We ran r²SCAN+rVV10 on a shorted SrMoO3(001)/BaTiO3(001)/SrMoO3(001) MFM stack (tetragonal P4mm ferroelectric, MoO2 electrode termination) (thickness 17 cation planes, terminated by BaO, SrMoO3 in the cubic perovskite structure strained to match the ferroelectric, abrupt junctions, single-domain state) (remark: not checked against measurements; carriers spilled into the film in r2SCAN+rVV10, so barriers and fields reflect a pinned band edge, not the interface) and found that its out-of-plane polarization in the film's middle as a share of the bulk's is 72 %.
We ran r²SCAN+rVV10 on the short-circuited WN/wz-Ga0.67Sc0.33N/WN heterostructure (N-terminated electrodes, all layers (0001)-oriented) (8-cation-plane alloy film, zigzag-chain minority-cation order, NiAs-type WN strained to match, abrupt contacts, single-domain state) (remark: not checked against measurements; an electrode reconstructed) and found that its out-of-plane polarization in the film's middle as a share of the bulk's is 98 %.
When a shorted capacitor of polar (Pca21) Hf0.5Zr0.5O2 (111) between Ru(0001) electrodes (6 cation planes thick, ordered alloy, hcp Ru strained to fit the film, abrupt single-domain model, polarization counted from cubic fluorite, with 1/2 O added for each outermost cation at its top interface, polarized toward the top interface) is calculated with r²SCAN+rVV10 (remark: not checked against measurements), the out-of-plane polarization in the film's middle as a share of the bulk's is 122 %.
We ran r²SCAN+rVV10 on a ferroelectric Pca2_1 Hf0.5Zr0.5O2(001) film sandwiched between Ti-terminated TiN(111) electrodes under short-circuit conditions (thickness 8 cation planes, ordered alloy, NaCl-type TiN strained to the film, abrupt single-domain model, cubic fluorite as the polarization reference, top interface with 1/2 additional O per outermost cation, polarization down (away from the top)) (remark: not checked against measurements; the film became distorted at an interface) and found that its out-of-plane polarization in the film's middle as a share of the bulk's is 94 %.
We ran r²SCAN+rVV10 on the short-circuited Pt/PbTiO3/Pt heterostructure (tetragonal P4mm film, all layers (001)-oriented) (17 cation planes with TiO2 outermost, ε_biaxial = -3%, Pt in the fcc structure strained to the film's in-plane cell, sharp-interface monodomain model) (remark: not checked against measurements) and found that its out-of-plane polarization in the film's middle as a share of the bulk's is 102 %.
We ran r²SCAN+rVV10 on a wurtzite-type Zn0.67Mg0.33O(0001) capacitor with N-terminated TaN(111) electrodes at zero bias (ferroelectric: 8 cation layers, single domain, ordering: zigzag minority-cation chains, electrodes: rock-salt TaN strained to the ferroelectric, interfaces: abrupt) (remark: not checked against measurements; an electrode reconstructed; carriers spilled into the film in r2SCAN+rVV10, so barriers and fields reflect a pinned band edge, not the interface) and found that its out-of-plane polarization in the film's middle as a share of the bulk's is 101 %.
We ran r²SCAN+rVV10 on a CoAl(001)/BaTiO3(001)/CoAl(001) capacitor (P4mm film, Co-terminated electrodes) under short-circuit boundary conditions (16 cation planes thick, ending in TiO2 below and BaO above, CsCl-type CoAl strained to fit the film, abrupt single-domain model, polarized away from the top interface) (remark: not checked against measurements; carriers spilled into the film in r2SCAN+rVV10, so barriers and fields reflect a pinned band edge, not the interface) and found that its out-of-plane polarization in the film's middle as a share of the bulk's is 81 %.
When the short-circuited V/BaTiO3/V heterostructure (tetragonal P4mm film, all layers (001)-oriented) (16 cation planes thick, ending in TiO2 below and BaO above, bcc V strained to fit the film, abrupt single-domain model, polarized away from the top interface) is calculated with r²SCAN+rVV10 (remark: not checked against measurements; the electrode is strained by up to 5.9%; carriers spilled into the film in r2SCAN+rVV10, so barriers and fields reflect a pinned band edge, not the interface), the out-of-plane polarization in the film's middle as a share of the bulk's is 106 %.
We ran r²SCAN+rVV10 on a NiAl(001)/KNbO3(001)/NiAl(001) capacitor (P4mm film, Ni-terminated electrodes) under short-circuit boundary conditions (17 cation planes with KO outermost, NiAl (structure type CsCl) strained to the film's in-plane cell, sharp-interface monodomain model) (remark: not checked against measurements; a band edge is near the Fermi level in r2SCAN+rVV10, so carriers may spill into the film) and found that its out-of-plane polarization in the film's middle as a share of the bulk's is 68 %.
We ran r²SCAN+rVV10 on a polar Pca2_1 Hf0.5Zr0.5O2(001) slab between the (110) faces of two tungsten electrodes shorted together (8 cation planes thick, ordered alloy, bcc W strained to fit the film, abrupt single-domain model, polarization counted from cubic fluorite, with W in place of all the outermost cations and 1 O added for each outermost cation at its top interface, polarized toward the top interface) (remark: not checked against measurements) and found that its out-of-plane polarization in the film's middle as a share of the bulk's is 99 %.
We ran r²SCAN+rVV10 on the short-circuited Ag/BaTiO3/Ag heterostructure (tetragonal P4mm film, all layers (001)-oriented) (17 cation planes thick, ending in BaO, fcc Ag strained to fit the film, abrupt single-domain model) (remark: not checked against measurements) and found that its out-of-plane polarization in the film's middle as a share of the bulk's is 67 %.
We ran r²SCAN+rVV10 on a short-circuited VN(110)/wurtzite AlN(0001)/VN(110) capacitor (single-domain slab with 8 cation planes, VN in the NaCl structure strained to fit it, atomically abrupt interfaces) (remark: not checked against measurements; the electrode is strained by up to 7.3%; an electrode reconstructed) and found that its out-of-plane polarization in the film's middle as a share of the bulk's is 99 %.
We ran r²SCAN+rVV10 on a polar Pca2_1 Hf0.5Zr0.5O2(001) slab between the (0001) faces of two rhenium electrodes shorted together (8 cation layers, ordered alloy, hcp Re strained to match the film, abrupt interfaces, single domain, polarization referenced to cubic fluorite) (remark: not checked against measurements; the electrode is strained by up to 5.5%) and found that its out-of-plane polarization in the film's middle as a share of the bulk's is 112 %.
When a shorted capacitor of tetragonal (P4mm) PbZr0.5Ti0.5O3 (001) between Cu(001) electrodes (17 cation planes thick, ending in PbO, ordered alloy, fcc Cu strained to fit the film, single domain) is calculated with r²SCAN+rVV10 (remark: not checked against measurements; an interface reacted), the out-of-plane polarization in the film's middle as a share of the bulk's is 100 %.
We ran r²SCAN+rVV10 on a polar Pca2_1 Hf0.5Zr0.5O2(001) slab between the (0001) faces of two hafnium electrodes shorted together (8 cation layers, ordered alloy, hcp Hf strained to match the film, abrupt interfaces, single domain, polarization referenced to cubic fluorite) (remark: not checked against measurements; the electrode is strained by up to 5.1%) and found that its out-of-plane polarization in the film's middle as a share of the bulk's is 109 %.
When a shorted Hf0.5Zr0.5O2-based FeCAP (Pca21 phase, (001) orientation) with CoSi2(001) electrodes terminated by cobalt (ordered alloy slab spanning 8 cation planes, fluorite-phase CoSi2 constrained to the film's in-plane lattice, one domain, abrupt interfaces, polarization defined against cubic fluorite) is calculated with r²SCAN+rVV10 (remark: not checked against measurements; the electrode is strained by up to 5.1%), the out-of-plane polarization in the film's middle as a share of the bulk's is 125 %.
When a wurtzite-phase Al0.67Sc0.33N(0001) layer between two platinum (001) contacts held at the same potential (t_FE = 8 cation layers, ordered alloy (minority-cation zigzag chains), Pt (fcc) strained to the FE, abrupt interfaces, single domain) is calculated with r²SCAN+rVV10 (remark: not checked against measurements; the electrode is strained by up to 5.8%), the out-of-plane polarization in the film's middle as a share of the bulk's is 99 %.
When a shorted capacitor of wurtzite Al0.67Sc0.33N (0001) between Al(111) electrodes (8 cation planes thick, ordered alloy with zigzag chains of the rarer cation, fcc Al strained to fit the film, abrupt single-domain model, with 1 N added for each outermost cation at its top interface, polarized toward the top interface) is calculated with r²SCAN+rVV10 (remark: not checked against measurements; an electrode reconstructed; a band edge is near the Fermi level in r2SCAN+rVV10, so carriers may spill into the film), the out-of-plane polarization in the film's middle as a share of the bulk's is 96 %.
We ran r²SCAN+rVV10 on the short-circuited ZrB2/wz-AlN/ZrB2 heterostructure (B-terminated electrodes, all layers (0001)-oriented) (8-cation-layer film, ZrB2 electrodes (AlB2 structure) strained to the film's lattice, monodomain, sharp interfaces) (remark: not checked against measurements) and found that its out-of-plane polarization in the film's middle as a share of the bulk's is 102 %.
We ran r²SCAN+rVV10 on the short-circuited Al/KNbO3/Al heterostructure (tetragonal P4mm film, all layers (001)-oriented) (17 cation planes thick, ending in KO, fcc Al strained to fit the film, abrupt single-domain model) (remark: not checked against measurements; an electrode reconstructed; carriers spilled into the film in r2SCAN+rVV10, so barriers and fields reflect a pinned band edge, not the interface) and found that its out-of-plane polarization in the film's middle as a share of the bulk's is 54 %.
When the short-circuited Pd/KNbO3/Pd heterostructure (tetragonal P4mm film, all layers (001)-oriented) (16 cation planes thick, ending in NbO2 below and KO above, fcc Pd strained to fit the film, abrupt single-domain model, polarized toward the top interface) is calculated with r²SCAN+rVV10 (remark: not checked against measurements; carriers spilled into the film in r2SCAN+rVV10, so barriers and fields reflect a pinned band edge, not the interface), the out-of-plane polarization in the film's middle as a share of the bulk's is 109 %.
We ran r²SCAN+rVV10 on a shorted SrRuO3(001)/BaTiO3(001)/SrRuO3(001) MFM stack (tetragonal P4mm ferroelectric, SrO electrode termination) (thickness 17 cation planes, terminated by TiO2, SrRuO3 in the cubic perovskite structure strained to match the ferroelectric, abrupt junctions, single-domain state) (remark: not checked against measurements) and found that its out-of-plane polarization in the film's middle as a share of the bulk's is 62 %.
When a RuAl(001)/KNbO3(001)/RuAl(001) capacitor (P4mm film, Ru-terminated electrodes) under short-circuit boundary conditions (17 cation planes with NbO2 outermost, RuAl (structure type CsCl) strained to the film's in-plane cell, sharp-interface monodomain model) is calculated with r²SCAN+rVV10 (remark: not checked against measurements; the electrode is strained by up to 5.8%; carriers spilled into the film in r2SCAN+rVV10, so barriers and fields reflect a pinned band edge, not the interface), the out-of-plane polarization in the film's middle as a share of the bulk's is 72 %.
When a shorted capacitor of polar (Pca21) HfO2 (001) between VO2-ended SrVO3(001) electrodes (8 cation planes thick, cubic perovskite SrVO3 strained to fit the film, abrupt single-domain model, polarization counted from cubic fluorite) is calculated with r²SCAN+rVV10 (remark: not checked against measurements; the electrode is strained by up to 7.2%; an electrode reconstructed), the out-of-plane polarization in the film's middle as a share of the bulk's is 113 %.
We ran r²SCAN+rVV10 on a ferroelectric Pca2_1 ZrO2(001) film sandwiched between Zr-terminated ZrN(111) electrodes under short-circuit conditions (8-cation-layer film, NaCl-type ZrN coherently strained to it, single domain, atomically abrupt interfaces, cubic fluorite as the polarization reference) (remark: not checked against measurements; the electrode is strained by up to 6.2%; a band edge is near the Fermi level in r2SCAN+rVV10, so carriers may spill into the film) and found that its out-of-plane polarization in the film's middle as a share of the bulk's is 88 %.